Computed values

monoclinic Fe<sub>2</sub>Ni<sub>3</sub>Pd<sub>2</sub> (space group C2/m, #12); r2SCAN; Fe 3d PDOS per atom integrated over occupied states 6.5; occupied Fe 3d band center relative to the Fermi level -3.46 eV; Ni 3d PDOS per atom integrated over occupied states 8.8; occupied Ni 3d band center relative to the Fermi level -2.08 eV; Pd 4d PDOS per atom integrated over occupied states 9.3; occupied Pd 4d band center relative to the Fermi level -3.75 eV
tetragonal YSc<sub>4</sub>Cu<sub>5</sub> (space group P4/mmm, #123); r2SCAN; Y 4d PDOS per atom integrated over occupied states 2.3; occupied Y 4d band center relative to the Fermi level -2.02 eV; Sc 3d PDOS per atom integrated over occupied states 1.9; occupied Sc 3d band center relative to the Fermi level -1.90 eV; Cu 3d PDOS per atom integrated over occupied states 9.7; occupied Cu 3d band center relative to the Fermi level -3.34 eV
Sc2MoMn (space group P4mm); r2SCAN; Sc 3d PDOS per atom integrated over occupied states 1.8; occupied Sc 3d band center relative to the Fermi level -1.15 eV; Mo 4d PDOS per atom integrated over occupied states 5.5; occupied Mo 4d band center relative to the Fermi level -2.09 eV; Mn 3d PDOS per atom integrated over occupied states 5.7; occupied Mn 3d band center relative to the Fermi level -2.43 eV
cubic LiNiCr<sub>4</sub>Se<sub>8</sub> (space group F-43m, #216); r2SCAN; Ni 3d PDOS per atom integrated over occupied states 8.5; occupied Ni 3d band center relative to the Fermi level -2.51 eV; Cr 3d PDOS per atom integrated over occupied states 4.7; occupied Cr 3d band center relative to the Fermi level -2.13 eV; Se 4p PDOS per atom integrated over occupied states 4.6; occupied Se 4p band center relative to the Fermi level -2.89 eV